Calculated properties

When the reaction Zr* + 4 F* + 3 Hacac(g) → Zr vacancy + ZrF(acac)3(g) + 3 HF(g) at a top Zr atom (originally bonded to 6 F) on β-ZrF4(-111) (1.80 nm² cell) is calculated with r2SCAN+rVV10 (remark: this method missed its lab check on which materials etch), the overall reaction energy per atom removed is 2.54 eV.
When a C11b MoSi2 bicrystal with Si-for-Mo substitution at its (112)[1-10] symmetric tilt boundary (with 2.44 solute atoms per square nanometre) is calculated with r2SCAN + Landauer transport (remark: this method missed its lab check on pure metals' clean boundaries; may not be converged; sensitive to the cell, as the crystal has few channels), the specific resistance added to the clean boundary's is -3.4 fΩ m², the specific resistance is 11.4 fΩ m², the mean electron reflection probability is 59.7 % and the Landauer conductance per area is 0.05233 ×10¹⁵ S/m².
We ran r2SCAN-D4//ωB97X-D3(BJ) on the process FeOCl2(g) + e⁻ → FeOCl(g) + Cl⁺(g) + 2e⁻ (remark: not checked against measurements; the double hybrid and the other functionals disagree; a ground state's spin is unsure) and found that its thermochemical threshold energy at 0 K is 15.93 eV.
When an O atom (bonded to 3 In and 1 Zn; 3.91 Å from the defect) at interstitial H (charge -1; as a hydroxyl; nearest metals In at 2.6 Å, In at 2.7 Å, In at 2.7 Å, Zn at 2.9 Å and Zn at 3.1 Å) in a-InZnO (In:Zn = 1:1) is calculated with r2SCAN (remark: such values missed their lab check; a learned potential made the glass; metals trap two of the electrons, and in HSE06 such forms are almost never as stable as charge +1; includes a lasting rearrangement of the glass), the quadrupole coupling C_Q of ¹⁷O is -1.64 MHz and the field-gradient asymmetry η is 0.89.
When gaseous V(NMe2)4 is calculated with PBE0-D3(BJ), the dipole moment is 0.01 D, the HOMO energy is -5.72 eV, the calculated HOMO-LUMO gap is 5.02 eV, the zero-point energy is 858.9 kJ/mol, the standard entropy at 298 K is 589 J/(mol K) and the harmonic wavenumber of the strongest infrared band is 2970 cm-1.
When an Ti atom dissolved interstitially in amorphous Ru80P20 (inserted into the largest voids, then relaxed, average over sites) is calculated with r2SCAN (remark: not checked against measurements; a learned potential made the glass; other atoms move most in some hops), the solution energy at the easiest hop's saddle (against bulk Ti) is 0.62 eV.
We ran r2SCAN on V_O–Cl complex near the a-SiO2/a-InGaZnO4 interface (distance from interface 2 into the amorphous InGaZnO4: 1.2 Å) (remark: one site in one model; not checked against measurements) and found that its binding energy (positive if bound) relative to a free Cl atom (charge +1 before and after) is 4.25 eV, its binding energy (positive if bound) relative to a free Cl atom (charge 0 before and after) is 2.89 eV and its binding energy (positive if bound) relative to a free Cl atom (Fermi level at the CBM of amorphous InGaZnO4) is 3.70 eV.
We ran transition-state theory on optB88-vdW//r2SCAN+rVV10 on the reaction [C2F3O2]* + HfCp(NMe2)3 → NMe2* + [C2F3O2]Hf(C5H5)(NMe2)2 (HfCp(NMe2)3 = (cyclopentadienyl)tris(dimethylamido)hafnium) at a full inhibitor layer of CF3COOH (bound by CF3COOH + NH2* → C2O2F3* + NH3; 3.4 per nm²), less one molecule per cell, on a-Si3N4 slab terminated by NH2 (4.3 nm⁻²) and NH (4.3 nm⁻²) (supercell area 1.16 nm², p_gas = 10 Pa) (remark: not checked against measurements; a higher saddle may lie on the way; an unconfirmed saddle; its edge-sharing tetrahedra may be unusually reactive; one patch of a glass that a learned potential made; the slab has a lower form; with estimated vibrations) and found that its log10 of the net rate per site in s⁻¹, ignoring competing reactions (150 °C) is -32.4, its log10 of the net rate per site in s⁻¹, ignoring competing reactions (250 °C) is -27.3 and its log10 of the net rate per site in s⁻¹, ignoring competing reactions (350 °C) is -24.0.
When a-In2O3 containing one excess H2O as molecular water or two hydroxyls (at a site beside a void where it rests at charge 0 as two hydroxyls, with O bonded to In at 2.16 Å, In at 2.29 Å, In at 2.31 Å, and O bonded to In at 2.12 Å, In at 2.24 Å, In at 2.63 Å, Fermi level at the conduction band minimum, against water vapour) is calculated with HSE06 (relaxed in HSE06) (remark: a learned potential made the glass; not checked against measurements, and a related check on crystals missed; without dispersion; one site in one model), the formation energy (charge 0) is -1.46 eV.
When an O atom (bonded to 3 In and 1 Zn at 1.98 to 2.16 Å) in InGaZnO4 in the amorphous state (quenched structure 1, no defects) is calculated with HSE06 on r2SCAN geometries (remark: such values missed their lab check; a learned potential made the glass), the quadrupole coupling C_Q of ¹⁷O is -2.42 MHz.
When tetrakis(dimethylamido)hafnium adsorbed on a full inhibitor layer of hexamethyldisilazane (bound by SiMe3(NHSiMe3) + H* → SiC3H9* + SiC3H11N; 2.5 per nm²), less one molecule per cell, on amorphous HfO2 surface with an OH density of 6.7 nm⁻² (1.19 nm² periodic slab model) is calculated with HSE06-D3(BJ)//r2SCAN+rVV10 (remark: not checked against measurements; one patch of a glass that a learned potential made), the molecular adsorption energy (negative if bound) is -1.22 eV.
We ran HISS on nitrogen incorporated in place of oxygen in an amorphous oxide of In, Ga and Zn in the atomic ratio 4:2:3 (in place of an O atom that was bonded to Ga at 1.89 and 1.92 Å and In at 2.29 and 2.30 Å, Fermi level at the bottom of the conduction band, with 1/2 N2 and 1/2 O2 as references) (remark: a learned potential made the glass; not checked against measurements, and a related check on crystals missed; a single hole may be bound too weakly; one site in one model) and found that its formation energy (charge 0) is 4.65 eV.